Simulation summary

With r2SCAN+rVV10, we obtain for CsSiI3 (R3m) a lowest optical vibration of 34 cm⁻¹, a highest vibration at Γ, with the longitudinal shift of 253 cm⁻¹ and a frequency of Cs in step with its own copies of 37 cm⁻¹.
With r2SCAN+U, we obtain for monoclinic MnVO₄ (C2/m) a lowest optical vibration of 100 cm⁻¹.
With r2SCAN+U, we obtain for FeTaO4 (P21/c) a lowest optical vibration of 59 cm⁻¹.
With r2SCAN+rVV10, we obtain for CsSn2I5 (Cmmm) a lowest optical vibration of -35 cm⁻¹ and a highest vibration at Γ, with the longitudinal shift of 141 cm⁻¹.
Calculations on rhombohedral PbGeTe₂ (R3m) with r2SCAN+rVV10 yield a lowest optical vibration of 31 cm⁻¹ and a highest vibration at Γ, with the longitudinal shift of 153 cm⁻¹.
Calculations on monoclinic WO₃ (P2₁/c) with r²SCAN yield a lowest optical vibration of 36 cm⁻¹ and a width of negative permittivity between 770 and 1250 cm⁻¹ of 153 cm⁻¹.
Calculations on monoclinic wolframite-type CuWO₄ with r2SCAN+U yield a lowest optical vibration of 102 cm⁻¹.
With r2SCAN+rVV10, we obtain for rhombohedral Sr₂HfSi₂O₈ (R3̄m) a lowest optical vibration of -157 cm⁻¹ and a highest vibration at Γ, with the longitudinal shift of 1193 cm⁻¹.
Calculations on tetragonal CuFe₂InSe₄ (I4̄2m) with r2SCAN+U yield a lowest optical vibration of 59 cm⁻¹.
Calculations on tetragonal V₃SbO₁₀ (P4/n) with r2SCAN+rVV10 yield a lowest optical vibration of -189 cm⁻¹ and a highest vibration at Γ, with the longitudinal shift of 982 cm⁻¹.
Calculations on α-BiFeO₃ with r2SCAN+U+rVV10 yield a lowest optical vibration of 83 cm⁻¹.
Calculations on cubic ZrV₂O₇ (Pa3̄) with r²SCAN yield a lowest optical vibration of 51 cm⁻¹ and a width of negative permittivity between 770 and 1250 cm⁻¹ of 225 cm⁻¹.
Calculations on tetragonal NbV₃O₁₀ (I4/mmm) with r2SCAN+rVV10 yield a lowest optical vibration of -201 cm⁻¹ and a highest vibration at Γ, with the longitudinal shift of 1071 cm⁻¹.
Calculations on triclinic Na₈SrCaFe₆(PO₄)₈ (P1̄) with r2SCAN+U yield a lowest optical vibration of 48 cm⁻¹.
Calculations on rhombohedral TlBiTe₂ (R3̄m) with r2SCAN+rVV10 yield a lowest optical vibration of 46 cm⁻¹ and a highest vibration at Γ, with the longitudinal shift of 130 cm⁻¹.
Calculations on graftonite Fe3(PO4)2 (P21/c) with r2SCAN+U yield a lowest optical vibration of 65 cm⁻¹.
With r2SCAN+rVV10, we obtain for orthorhombic LiBiTe₂ (Fdd2) a lowest optical vibration of 37 cm⁻¹ and a highest vibration at Γ, with the longitudinal shift of 225 cm⁻¹.
With r²SCAN, we obtain for trigonal Ba₃Sc₂IrO₉ (P3̄m1) a lowest optical vibration of 100 cm⁻¹.
With r2SCAN+rVV10, we obtain for monoclinic NaBi₃S₅ (C2/c) a lowest optical vibration of 38 cm⁻¹ and a highest vibration at Γ, with the longitudinal shift of 273 cm⁻¹.
With r2SCAN+U, we obtain for tetragonal Li₂MnF₄ (P4₁22) a lowest optical vibration of 75 cm⁻¹.
Calculations on Na3Sc2V3O12 (Ia-3d) with r²SCAN yield a lowest optical vibration of 90 cm⁻¹ and a width of negative permittivity between 770 and 1250 cm⁻¹ of 154 cm⁻¹.
With r²SCAN, we obtain for LiO2 (Cccm) a lowest optical vibration of 81 cm⁻¹.
Calculations on CaBi2Te4 (R-3m) with r2SCAN+rVV10 yield a lowest optical vibration of 27 cm⁻¹ and a highest vibration at Γ, with the longitudinal shift of 221 cm⁻¹.
With r²SCAN, we obtain for tetragonal PrY₄PtAu₄Ga₃₀ (P4/m) a lowest optical vibration of 22 cm⁻¹, a highest vibration at Γ, without the longitudinal shift of 269 cm⁻¹ and a frequency of Y in step with its own copies of 66 cm⁻¹.